Calculated properties

Task: estimate the r2SCAN+U result for FeIn7V8O28 in C2.
Answer: E_form -2.18 eV per atom

Q: What does r2SCAN+rVV10 give for potassium strontium tantalum oxide (KSr₂TaO₅) in Immm, no. 71?
A: The E_form is -3.05 eV per atom.

Task: estimate the r2SCAN+rVV10 result for Cu₂MgSiSe₂S₂ in C2, no. 5.
Answer: E_form -0.74 eV per atom

Task: estimate the r2SCAN+rVV10 result for Y₉Sb₅O₅ in P4/n, no. 85.
Answer: E_form -2.48 eV per atom